According to DFT-r2SCAN, CuZr2 (space group I4/mcm) has an average atomic basin volume of zirconium from Bader analysis of 19.2 Å³ and an average atomic basin volume of copper from Bader analysis of 18.5 Å³. At the DFT-r2SCAN level, CuFePt2 (space group P4/mmm) shows an average atomic basin volume of iron from Bader analysis of 9.6 Å³, an average atomic basin volume of platinum from Bader analysis of 17.4 Å³ and an average atomic basin volume of copper from Bader analysis of 10.2 Å³. According to r2SCAN+rVV10, Br5FHg3 (space group P-1) has an average atomic basin volume of mercury from Bader analysis of 23.6 Å³, an average atomic basin volume of bromine from Bader analysis of 35.7 Å³ and an average atomic basin volume of fluorine from Bader analysis of 16.0 Å³. According to DFT-r2SCAN, Cu2Ir7La3 (space group R-3m) has an average atomic basin volume of lanthanum from Bader analysis of 18.9 Å³, an average atomic basin volume of iridium from Bader analysis of 19.2 Å³ and an average atomic basin volume of copper from Bader analysis of 11.9 Å³. At the DFT-r2SCAN level, Au3GePd4 (space group I4/mmm) shows an average atomic basin volume of palladium from Bader analysis of 15.2 Å³, an average atomic basin volume of gold from Bader analysis of 17.5 Å³ and an average atomic basin volume of germanium from Bader analysis of 13.6 Å³. At the DFT-r2SCAN level, Ba3H2O5Sc2 (space group I4/mmm) shows an average atomic basin volume of barium from Bader analysis of 25.5 Å³, an average atomic basin volume of scandium from Bader analysis of 8.7 Å³, an average atomic basin volume of oxygen from Bader analysis of 14.1 Å³ and an average atomic basin volume of hydrogen from Bader analysis of 15.3 Å³. According to DFT-r2SCAN, Ga8Ni3Y3 (space group Cm) has an average atomic basin volume of yttrium from Bader analysis of 15.3 Å³, an average atomic basin volume of nickel from Bader analysis of 16.4 Å³ and an average atomic basin volume of gallium from Bader analysis of 18.2 Å³. According to DFT-r2SCAN, HfNbCu2Sn4 (space group P4mm) has an average atomic basin volume of hafnium from Bader analysis of 15.8 Å³, an average atomic basin volume of niobium from Bader analysis of 17.4 Å³, an average atomic basin volume of copper from Bader analysis of 14.4 Å³ and an average atomic basin volume of tin from Bader analysis of 22.9 Å³. According to DFT-r2SCAN, HfRu4Sn3 (space group I4/mmm) has an average atomic basin volume of hafnium from Bader analysis of 12.4 Å³, an average atomic basin volume of ruthenium from Bader analysis of 18.0 Å³ and an average atomic basin volume of tin from Bader analysis of 15.6 Å³. According to DFT-r2SCAN, AuSi2Sr3 (space group Pnma) has an average atomic basin volume of strontium from Bader analysis of 22.3 Å³, an average atomic basin volume of gold from Bader analysis of 31.0 Å³ and an average atomic basin volume of silicon from Bader analysis of 40.0 Å³. According to DFT-r2SCAN, Mo5W7 (space group C2/m) has an average atomic basin volume of tungsten from Bader analysis of 16.3 Å³ and an average atomic basin volume of molybdenum from Bader analysis of 15.1 Å³. At the DFT-r2SCAN level, Al4Ir5Ta (space group P4/mmm) shows an average atomic basin volume of tantalum from Bader analysis of 13.1 Å³, an average atomic basin volume of iridium from Bader analysis of 21.9 Å³ and an average atomic basin volume of aluminum from Bader analysis of 4.1 Å³. According to DFT-r2SCAN, GaPt4Si3Sr2 (space group P-4m2) has an average atomic basin volume of strontium from Bader analysis of 16.8 Å³, an average atomic basin volume of platinum from Bader analysis of 24.5 Å³, an average atomic basin volume of gallium from Bader analysis of 13.9 Å³ and an average atomic basin volume of silicon from Bader analysis of 13.6 Å³. At the DFT-r2SCAN level, GaK5Sn2 (space group P21/m) shows an average atomic basin volume of potassium from Bader analysis of 28.5 Å³, an average atomic basin volume of gallium from Bader analysis of 43.1 Å³ and an average atomic basin volume of tin from Bader analysis of 74.6 Å³. According to r2SCAN+U, CuFeLaO6Zn (space group Pc) has an average atomic basin volume of lanthanum from Bader analysis of 17.0 Å³, an average atomic basin volume of copper from Bader analysis of 8.6 Å³, an average atomic basin volume of zinc from Bader analysis of 9.8 Å³, an average atomic basin volume of iron from Bader analysis of 6.9 Å³ and an average atomic basin volume of oxygen from Bader analysis of 11.5 Å³. According to DFT-r2SCAN, alpha-IrSn4 has an average atomic basin volume of iridium from Bader analysis of 23.5 Å³ and an average atomic basin volume of tin from Bader analysis of 23.3 Å³. According to DFT-r2SCAN, GeSiZr (space group Cmcm) has an average atomic basin volume of zirconium from Bader analysis of 14.1 Å³, an average atomic basin volume of germanium from Bader analysis of 19.2 Å³ and an average atomic basin volume of silicon from Bader analysis of 19.2 Å³. According to DFT-r2SCAN, AgAu6Cu (space group P4/mmm) has an average atomic basin volume of copper from Bader analysis of 11.5 Å³, an average atomic basin volume of silver from Bader analysis of 15.1 Å³ and an average atomic basin volume of gold from Bader analysis of 17.9 Å³. According to DFT-r2SCAN, Au6SbSn (space group I4/mmm) has an average atomic basin volume of gold from Bader analysis of 19.9 Å³, an average atomic basin volume of tin from Bader analysis of 17.5 Å³ and an average atomic basin volume of antimony from Bader analysis of 19.5 Å³. According to r2SCAN+U, CaFeO6Po (space group P-31c) has an average atomic basin volume of calcium from Bader analysis of 12.5 Å³, an average atomic basin volume of iron from Bader analysis of 6.9 Å³, an average atomic basin volume of polonium from Bader analysis of 11.9 Å³ and an average atomic basin volume of oxygen from Bader analysis of 14.8 Å³. At the r2SCAN+rVV10 level, Rb3CdBr5 (space group I4/mcm) shows an average atomic basin volume of rubidium from Bader analysis of 28.5 Å³, an average atomic basin volume of cadmium from Bader analysis of 20.5 Å³ and an average atomic basin volume of bromine from Bader analysis of 41.9 Å³. At the r2SCAN+rVV10 level, Bi2LaSn2 (space group Cmcm) shows an average atomic basin volume of lanthanum from Bader analysis of 23.9 Å³, an average atomic basin volume of tin from Bader analysis of 28.3 Å³ and an average atomic basin volume of bismuth from Bader analysis of 33.5 Å³. According to DFT-r2SCAN, Ba2Ga7Pt (space group P-4m2) has an average atomic basin volume of barium from Bader analysis of 25.6 Å³, an average atomic basin volume of platinum from Bader analysis of 26.1 Å³ and an average atomic basin volume of gallium from Bader analysis of 20.4 Å³. According to DFT-r2SCAN, Pd5AgGe (space group P4/mmm) has an average atomic basin volume of palladium from Bader analysis of 16.7 Å³, an average atomic basin volume of silver from Bader analysis of 15.5 Å³ and an average atomic basin volume of germanium from Bader analysis of 12.1 Å³.